Calculated properties

At the HSE06 level, orthorhombic SiGe₃ (010) (Imm2, no. 44) (13.1-Å-thick slab passivated with hydrogen) shows a calculated energy gap of 1.06 eV.

At the PBEsol level, an Al-for-Fe substitution in cubic intermetallic ScTaFe₂ (Fm3̄m, no. 225) (1 of 16 replaced) shows a substitution energy of 0.60 eV.